{"compound": "wurtzite AlN doped with 16.7% Sc on the cation sites", "system": "(0001) film, ε_xx = ε_yy = 0%, single SQS cell (Al40Sc8N48)", "method": "r²SCAN", "remark": "not checked against measurements", "static dielectric constant perpendicular to c at fixed strain": 8.64, "ε_∥(0) for E ∥ c at fixed strain": 10.94}
{"compound": "methyl-terminated OSG (SiCOH) with Me/Si = 1.0 (Si22C22O33H66 cell)", "system": "reaction Si-CH3 + H2 → Si-H + CH4 of one molecule with one Si-CH3 bond, scissile bond of 1.86 Å chosen to give a low-energy transition structure, attacked Si center bearing 2 O and 2 C, departing C bearing 3 H and 1 Si, angled 110°, 111° and 112° from that bond", "method": "r2SCAN+rVV10", "remark": "this method missed its lab check on reaction energies; the glass is a bond-switching model", "ΔG of reaction with the byproduct outgassed at 25 °C, 1 bar per gas [eV]": 0.04, "ΔG of reaction with the byproduct outgassed at 400 °C, 1 bar per gas [eV]": -0.01, "ΔG of reaction with the byproduct outgassed at 900 °C, 1 bar per gas [eV]": -0.01}
{"compound": "reaction of the F⁻ anion with Si(CH3)(OH)2–NHSiH3 (model compound for SiCN) that cleaves the Si–N linkage in water", "system": "3 additional explicit water molecules, 1 M etchant, associative mechanism", "method": "LC-ωPBE-D3(BJ)/SMD//B3LYP-D4", "remark": "this method missed its lab check", "Gibbs free energy of the reactant complex relative to the separated reactants at 25 °C [kJ/mol]": 27.8, "Gibbs energy of activation Δ‡G for TS1 measured from the isolated reactants (formation of the Si-F bond, 25 °C) [kJ/mol]": 61.8, "relative free energy ΔG of the adduct IM1 at 25 °C (separated reactants taken as zero) [kJ/mol]": 57.4, "G(TS2) − G(separated reactants) for H transfer at 25 °C [kJ/mol]": 80.9, "Gibbs energy ΔG of the 2nd intermediate (addition complex) relative to the infinitely separated reactants at 25 °C [kJ/mol]": 75.1, "Gibbs free energy of the product complex relative to the separated reactants at 25 °C [kJ/mol]": 8.4}
{"compound": "amorphous Si3N4 with 4.3 NH2 and 4.3 NH per nm²", "system": "butylsilane adsorbed, 1.16 nm² cell", "method": "transition-state theory on HSE06-D3(BJ)//r2SCAN+rVV10", "remark": "not checked against measurements; one patch of a glass that a learned potential made; the slab has a lower form", "Arrhenius E_des for intact molecular desorption at 250 °C [eV]": 0.70, "lg(k_des/s⁻¹), molecular desorption, T = 150 °C": 9.0, "lg(k_des/s⁻¹), molecular desorption, T = 250 °C": 10.6, "lg(k_des/s⁻¹), molecular desorption, T = 350 °C": 11.7, "lg(k_des/s⁻¹), molecular desorption, T = 450 °C": 12.4}
{"compound": "surface reaction cyclo[CCHCHCHCH]* → cyclo[CCCHCHCH]* + H* over the Al-terminated (110) plane of Al3Ti", "method": "harmonic transition-state theory on r2SCAN+rVV10//rev-vdW-DF2", "remark": "the same calculation in rev-vdW-DF2 missed its lab check on barriers", "base-10 logarithm of the forward reaction rate constant in s⁻¹ at 200 °C": 3.1, "base-10 logarithm of the forward reaction rate constant in s⁻¹ at 300 °C": 4.8, "base-10 logarithm of the forward reaction rate constant in s⁻¹ at 400 °C": 6.0, "log₁₀(k_−1/s⁻¹), reverse step, per site with θ = 1 for each reacting adsorbate, T = 300 °C": 2.6}
{"compound": "pair of neutral Mg and Si atoms in vacuum", "system": "most stable electronic state found, E = 0 for the dissociated atoms", "method": "scalar-relativistic Hartree-Fock", "remark": "not checked against measurements", "E_int at R = 0.8 Å [eV]": 105.3, "E_int at R = 0.9 Å [eV]": 68.58, "E_int at R = 1 Å [eV]": 46.99, "E_int at R = 1.1 Å [eV]": 33.59, "E_int at R = 1.2 Å [eV]": 24.75, "E_int at R = 1.3 Å [eV]": 18.56}
{"compound": "H_i defect in amorphous In-Ga oxide, cation ratio In:Ga = 1:1", "system": "180-atom supercell, sample 7, E_F at the CBM, referenced to ½H2", "method": "HSE06 (relaxed in HSE06)", "remark": "a learned potential made the glass; not checked against measurements", "formation energy at the most stable site in charge state +1 [eV]": -1.34, "defect formation energy at the lowest-energy site (q = -1, only the hydride counted for q = -1) [eV]": 0.82}
{"compound": "D019 WIr3", "space_group": "P63/mmc", "system": "r2SCAN structure", "method": "r2SCAN + SOC + Boltzmann transport with a constant mean free path", "remark": "the same calculation in r2SCAN missed its lab check; a component's sign depends on the scattering that is assumed", "ordinary R_H at 295 K (H ∥ a, low-field limit, negative if electron-like) [×10⁻¹⁰ m³/C]": -1.03, "ordinary Hall resistivity per unit field ρ_H/B at 295 K for weak B along c (negative for electron-like conduction) [×10⁻¹⁰ m³/C]": 3.11, "ordinary Hall coefficient R_0 in the weak-field limit at 295 K, averaged over directions (negative for electron-like carriers) [×10⁻¹⁰ m³/C]": 0.346}